r2SCAN+rVV10 gives a randomly substituted solid solution of CdSe0.977O0.023 in #186 a formation energy of -0.73 eV/atom.
HSE06 gives the Si_Ga–Zn_Ga center in β-Ga2O3 in #12 a net spin moment (charge +1) of 1 μB and a net spin moment (charge 0) of 0 μB.